{"compound": "Pd2AlSi2", "space_group": "P-3m1, No. 164", "method": "DFT-PBE", "DOS within ~0.2 eV of EF [states/eV per atom]": 0.392}
{"compound": "Nb6Zn7", "space_group": "R-3m", "system": "-1.5% biaxial strain in the (0001) plane", "method": "DFT-PBEsol", "DOS within ~0.4 eV of EF [states/eV per atom]": 0.628}
{"compound": "Mn3Ni5", "space_group": "Im-3m, No. 229", "method": "DFT-PBEsol", "largest local magnetic moment (spin contribution) [Bohr magnetons]": 3.270}
{"compound": "Al3NP2", "space_group": "P3m1, No. 156", "method": "DFT-PBE", "remark": "doubtful: the gap is so narrow that the bands may be crossed or inverted", "calculated min. direct gap [eV]": 0.097}
{"compound": "Sc3GaO6", "space_group": "R3, No. 146", "system": "under an applied pressure of 4 GPa", "method": "DFT-PBE", "electron effective mass m* [m_0]": 1.89}
{"compound": "cubic KCdF3", "space_group": "Pm-3m", "method": "DFT-PBEsol", "density ρ [g/cc]": 4.085, "⟨dNN⟩ [Å]": 2.378, "lattice parameter a [Å]": 4.392, "average nearest-neighbor distance at the 6-coordinate Cd site [Å]": 2.196}
{"compound": "cubic perovskite SrMnO3", "method": "DFT-PBEsol", "remark": "not the ground state", "largest local magnetic moment (spin contribution) [Bohr magnetons]": 2.603, "experiment": "ordered moment = 2.6 μB (cubic perovskite, for Mn)"}
{"compound": "CoPt2Ni", "space_group": "Cmmm", "method": "DFT-PBEsol", "DOS within ~0.2 eV of EF [states/eV per atom]": 1.309, "Fermi velocity averaged over the Fermi surface [10⁵ m/s]": 2.920, "spin polarization near the Fermi level [%]": -63.56, "largest local magnetic moment (spin contribution) [Bohr magnetons]": 1.933}